Computed values

HSE06 (partly with r²SCAN force constants) + T-matrix and Boltzmann transport run on beta-Ga2O3 (C2/m), P on O's site, threefold (two tetrahedral Ga neighbors) O site, charge -1, P relaxed off the site, no free-carrier scattering, 1e20 defects/cm³ (remark: the same calculation in r2SCAN missed its lab check on dopants that give free carriers) finished: average inverse relaxation time for phonon-defect scattering at 1.5 THz (mass term only) = 0.017 ns⁻¹, average inverse relaxation time for phonon-defect scattering at 2 THz (mass term only) = 0.065 ns⁻¹, average inverse relaxation time for phonon-defect scattering at 3 THz (mass term only) = 0.29 ns⁻¹, average inverse relaxation time for phonon-defect scattering at 4 THz (mass term only) = 1.1 ns⁻¹, average inverse relaxation time for phonon-defect scattering at 6 THz (mass term only) = 17 ns⁻¹